Calculations on Bi2 Ru1 Zr6 (P-62m) with Eliashberg theory (on r2SCAN's linear response, with PBEsol's spin-orbit correction) yield a Sommerfeld coefficient γ in r2SCAN, with any correction for spin-orbit coupling of 39.99 mJ/(mol K²), a superconducting temperature by anisotropic Eliashberg theory in r2SCAN, with any correction for spin-orbit coupling of 7.9 K, an electron-phonon coupling λ of 1.20, a superconducting temperature by isotropic Eliashberg theory of 7.5 K, a spread of the superconducting gap over the Fermi surface in r2SCAN, with any correction for spin-orbit coupling of 53 % and a London penetration depth without defects in r2SCAN, with any correction for spin-orbit coupling of 99 nm.
With r2SCAN with the coupling to phonons, we obtain for Be3 Ti5 (P4/mmm) a Sommerfeld coefficient γ in r2SCAN, with any correction for spin-orbit coupling of 15.56 mJ/(mol K²).
Calculations on Pt9In2Pb (P4/mmm) with Eliashberg theory (on r2SCAN's linear response, with PBEsol's spin-orbit correction) yield a Sommerfeld coefficient γ in r2SCAN, with any correction for spin-orbit coupling of 16.54 mJ/(mol K²), a superconducting temperature by anisotropic Eliashberg theory in r2SCAN, with any correction for spin-orbit coupling of 0.0 K, an electron-phonon coupling λ of 0.28, a superconducting temperature by isotropic Eliashberg theory of 0.0 K, a product of λ and the phonons' mean square energy in r2SCAN, with any correction for spin-orbit coupling of 35 meV² and a logarithmic mean energy of the phonons that couple in r2SCAN, with any correction for spin-orbit coupling of 9.7 meV.
Calculations on Ag2 Ti1 (P4/nmm) with r2SCAN with the coupling to phonons yield a Sommerfeld coefficient γ in r2SCAN, with any correction for spin-orbit coupling of 4.81 mJ/(mol K²).
Calculations on Bi1 Se6 Te2 (C2/m) with Eliashberg theory (on r2SCAN's linear response, with PBEsol's spin-orbit correction) yield a Sommerfeld coefficient γ in r2SCAN, with any correction for spin-orbit coupling of 23.29 mJ/(mol K²), a superconducting temperature by anisotropic Eliashberg theory in r2SCAN, with any correction for spin-orbit coupling of 2.8 K, an electron-phonon coupling λ of 0.76, a superconducting temperature by isotropic Eliashberg theory of 2.4 K, a London penetration depth without defects in r2SCAN, with any correction for spin-orbit coupling of 116 nm and a coherence length without defects in r2SCAN, with any correction for spin-orbit coupling of 95 nm.
With r2SCAN with the coupling to phonons, we obtain for Al1 B2 Ti2 (P-6m2) (spin-orbit: if heavy) a Sommerfeld coefficient γ in r2SCAN, with any correction for spin-orbit coupling of 4.06 mJ/(mol K²).
With Eliashberg theory (on r2SCAN's linear response, with PBEsol's spin-orbit correction), we obtain for Hf2 Te1 (P6₃/mmc) a Sommerfeld coefficient γ in r2SCAN, with any correction for spin-orbit coupling of 3.12 mJ/(mol K²), a superconducting temperature by anisotropic Eliashberg theory in r2SCAN, with any correction for spin-orbit coupling of 0.0 K, an electron-phonon coupling λ in r2SCAN, with any correction for spin-orbit coupling of 0.22, a superconducting temperature by isotropic Eliashberg theory in r2SCAN, with any correction for spin-orbit coupling of 0.0 K, a product of λ and the phonons' mean square energy of 32.4 meV² and a logarithmic mean energy of the phonons that couple in r2SCAN, with any correction for spin-orbit coupling of 10.5 meV.
With Eliashberg theory (on r2SCAN's linear response, with PBEsol's spin-orbit correction), we obtain for In3 Sb1 Te2 (Immm) a Sommerfeld coefficient γ in r2SCAN, with any correction for spin-orbit coupling of 5.75 mJ/(mol K²), a superconducting temperature by anisotropic Eliashberg theory in r2SCAN, with any correction for spin-orbit coupling of 0.4 K, an electron-phonon coupling λ in r2SCAN, with any correction for spin-orbit coupling of 0.45, a superconducting temperature by isotropic Eliashberg theory in r2SCAN, with any correction for spin-orbit coupling of 0.4 K, a London penetration depth without defects in r2SCAN, with any correction for spin-orbit coupling of 42 nm and a coherence length without defects in r2SCAN, with any correction for spin-orbit coupling of 2834 nm.
With r2SCAN with the coupling to phonons, we obtain for Mg7Pd2Ga2 (C2/m) a Sommerfeld coefficient γ in r2SCAN, with any correction for spin-orbit coupling of 9.31 mJ/(mol K²).
With r2SCAN with the coupling to phonons, we obtain for Ba1 Ca6 Mg6 (R3m) (spin-orbit: if heavy) a Sommerfeld coefficient γ in r2SCAN, with any correction for spin-orbit coupling of 35.83 mJ/(mol K²).
Calculations on Si1 Te2 Y3 (Immm) with Eliashberg theory (on r2SCAN's linear response, with PBEsol's spin-orbit correction) yield a Sommerfeld coefficient γ in r2SCAN, with any correction for spin-orbit coupling of 5.96 mJ/(mol K²), a superconducting temperature by anisotropic Eliashberg theory in r2SCAN, with any correction for spin-orbit coupling of 0.0 K, an electron-phonon coupling λ in r2SCAN, with any correction for spin-orbit coupling of 0.24, a superconducting temperature by isotropic Eliashberg theory in r2SCAN, with any correction for spin-orbit coupling of 0.0 K, a product of λ and the phonons' mean square energy of 83 meV² and a logarithmic mean energy of the phonons that couple in r2SCAN, with any correction for spin-orbit coupling of 15.0 meV.
Calculations on Nb11 W5 (Pm-3m) with Eliashberg theory (on r2SCAN's linear response, with PBEsol's spin-orbit correction) yield a Sommerfeld coefficient γ in r2SCAN, with any correction for spin-orbit coupling of 66.48 mJ/(mol K²), a superconducting temperature by anisotropic Eliashberg theory in r2SCAN, with any correction for spin-orbit coupling of 4.6 K, an electron-phonon coupling λ of 0.73, a superconducting temperature by isotropic Eliashberg theory in r2SCAN, with any correction for spin-orbit coupling of 4.4 K, a spread of the superconducting gap over the Fermi surface in r2SCAN, with any correction for spin-orbit coupling of 36 % and a London penetration depth without defects in r2SCAN, with any correction for spin-orbit coupling of 35 nm.
With Eliashberg theory (on r2SCAN's linear response, with PBEsol's spin-orbit correction), we obtain for HfTiCN (R3m) a Sommerfeld coefficient γ in r2SCAN, with any correction for spin-orbit coupling of 4.26 mJ/(mol K²), a superconducting temperature by anisotropic Eliashberg theory in r2SCAN, with any correction for spin-orbit coupling of 2.4 K, an electron-phonon coupling λ of 0.48, a superconducting temperature by isotropic Eliashberg theory of 2.1 K, a spread of the superconducting gap over the Fermi surface in r2SCAN, with any correction for spin-orbit coupling of 48 % and a London penetration depth without defects in r2SCAN, with any correction for spin-orbit coupling of 39 nm.
Calculations on Zr2Se (P63/mmc) with r2SCAN with the coupling to phonons yield a Sommerfeld coefficient γ in r2SCAN, with any correction for spin-orbit coupling of 4.65 mJ/(mol K²).
Calculations on Nb4SiC3 (P63/mmc) with r2SCAN with the coupling to phonons yield a Sommerfeld coefficient γ in r2SCAN, with any correction for spin-orbit coupling of 14.55 mJ/(mol K²).
Calculations on In1 Ru4 Zr3 (R-3m) with r2SCAN with the coupling to phonons yield a Sommerfeld coefficient γ in r2SCAN, with any correction for spin-orbit coupling of 11.36 mJ/(mol K²).
Calculations on Al1 Ga3 Sr3 (Imm2) (spin-orbit: if heavy) with r2SCAN with the coupling to phonons yield a Sommerfeld coefficient γ in r2SCAN, with any correction for spin-orbit coupling of 16.12 mJ/(mol K²).
With Eliashberg theory (on r2SCAN's linear response, with PBEsol's spin-orbit correction), we obtain for Ca3Pt7B2 (R-3m) a Sommerfeld coefficient γ in r2SCAN, with any correction for spin-orbit coupling of 6.24 mJ/(mol K²), a superconducting temperature by anisotropic Eliashberg theory in r2SCAN, with any correction for spin-orbit coupling of 0.0 K, an electron-phonon coupling λ in r2SCAN, with any correction for spin-orbit coupling of 0.17, a superconducting temperature by isotropic Eliashberg theory in r2SCAN, with any correction for spin-orbit coupling of 0.0 K, a product of λ and the phonons' mean square energy of 132 meV² and a logarithmic mean energy of the phonons that couple in r2SCAN, with any correction for spin-orbit coupling of 15.7 meV.
With r2SCAN with the coupling to phonons, we obtain for C3 Nb2 Zr2 (C2/m) a Sommerfeld coefficient γ in r2SCAN, with any correction for spin-orbit coupling of 6.46 mJ/(mol K²).
Calculations on Au1 N4 Sr8 (R-3m) with Eliashberg theory (on r2SCAN's linear response, with PBEsol's spin-orbit correction) yield a Sommerfeld coefficient γ in r2SCAN, with any correction for spin-orbit coupling of 8.42 mJ/(mol K²), a superconducting temperature by anisotropic Eliashberg theory in r2SCAN, with any correction for spin-orbit coupling of 0.0 K, an electron-phonon coupling λ of 0.11, a superconducting temperature by isotropic Eliashberg theory of 0.0 K, a product of λ and the phonons' mean square energy in r2SCAN, with any correction for spin-orbit coupling of 68 meV² and a logarithmic mean energy of the phonons that couple in r2SCAN, with any correction for spin-orbit coupling of 14.2 meV.
Calculations on Zr2GeN (P63/mmc) with r2SCAN with the coupling to phonons yield a Sommerfeld coefficient γ in r2SCAN, with any correction for spin-orbit coupling of 5.93 mJ/(mol K²).
With r2SCAN with the coupling to phonons, we obtain for As1 C2 Ti3 (P6₃/mmc) a Sommerfeld coefficient γ in r2SCAN, with any correction for spin-orbit coupling of 17.49 mJ/(mol K²).
With Eliashberg theory (on r2SCAN's linear response, with PBEsol's spin-orbit correction), we obtain for mitrofanovite Pt₃Te₄ (R-3m) a Sommerfeld coefficient γ in r2SCAN, with any correction for spin-orbit coupling of 7.06 mJ/(mol K²), a superconducting temperature by anisotropic Eliashberg theory in r2SCAN, with any correction for spin-orbit coupling of 0.0 K, an electron-phonon coupling λ of 0.31, a superconducting temperature by isotropic Eliashberg theory of 0.0 K, a product of λ and the phonons' mean square energy in r2SCAN, with any correction for spin-orbit coupling of 52 meV² and a logarithmic mean energy of the phonons that couple in r2SCAN, with any correction for spin-orbit coupling of 10.0 meV.
With r2SCAN with the coupling to phonons, we obtain for H1 Mg1 Rh3 (Pm-3m) a Sommerfeld coefficient γ in r2SCAN, with any correction for spin-orbit coupling of 6.92 mJ/(mol K²).
With Eliashberg theory (on r2SCAN's linear response, with PBEsol's spin-orbit correction), we obtain for P1 Sb2 Sn4 (R-3m) a Sommerfeld coefficient γ in r2SCAN, with any correction for spin-orbit coupling of 8.30 mJ/(mol K²), a superconducting temperature by anisotropic Eliashberg theory in r2SCAN, with any correction for spin-orbit coupling of 1.9 K, an electron-phonon coupling λ of 0.61, a superconducting temperature by isotropic Eliashberg theory of 1.8 K, a London penetration depth without defects in r2SCAN, with any correction for spin-orbit coupling of 54 nm and a coherence length without defects in r2SCAN, with any correction for spin-orbit coupling of 390 nm.
Calculations on Nb2 S1 (C2/m) with r2SCAN with the coupling to phonons yield a Sommerfeld coefficient γ in r2SCAN, with any correction for spin-orbit coupling of 6.35 mJ/(mol K²).
With Eliashberg theory (on r2SCAN's linear response, with PBEsol's spin-orbit correction), we obtain for Bi2 Cu1 Zr6 (P-62m) a Sommerfeld coefficient γ in r2SCAN, with any correction for spin-orbit coupling of 22.03 mJ/(mol K²), a superconducting temperature by anisotropic Eliashberg theory in r2SCAN, with any correction for spin-orbit coupling of 0.1 K, an electron-phonon coupling λ of 0.36, a superconducting temperature by isotropic Eliashberg theory of 0.0 K, a product of λ and the phonons' mean square energy in r2SCAN, with any correction for spin-orbit coupling of 108 meV² and a logarithmic mean energy of the phonons that couple in r2SCAN, with any correction for spin-orbit coupling of 15.0 meV.
Calculations on Cu1 S1 Y2 (Cmcm) with r2SCAN with the coupling to phonons yield a Sommerfeld coefficient γ in r2SCAN, with any correction for spin-orbit coupling of 6.31 mJ/(mol K²).
Calculations on Al2 Zn3 (R-3m) with r2SCAN with the coupling to phonons yield a Sommerfeld coefficient γ in r2SCAN, with any correction for spin-orbit coupling of 4.44 mJ/(mol K²).
With r2SCAN with the coupling to phonons, we obtain for Sr2Ni3Si2 (Pmma) a Sommerfeld coefficient γ in r2SCAN, with any correction for spin-orbit coupling of 16.18 mJ/(mol K²).
With Eliashberg theory (on r2SCAN's linear response, with PBEsol's spin-orbit correction), we obtain for Hf3 Sc1 Zr2 (P-62m) a Sommerfeld coefficient γ in r2SCAN, with any correction for spin-orbit coupling of 9.98 mJ/(mol K²), a superconducting temperature by anisotropic Eliashberg theory in r2SCAN, with any correction for spin-orbit coupling of 0.0 K, an electron-phonon coupling λ of 0.28, a superconducting temperature by isotropic Eliashberg theory in r2SCAN, with any correction for spin-orbit coupling of 0.0 K, a product of λ and the phonons' mean square energy in r2SCAN, with any correction for spin-orbit coupling of 70 meV² and a logarithmic mean energy of the phonons that couple of 13.9 meV.
Calculations on Ba1 In3 Pd2 (Cmcm) with r2SCAN with the coupling to phonons yield a Sommerfeld coefficient γ in r2SCAN, with any correction for spin-orbit coupling of 11.54 mJ/(mol K²).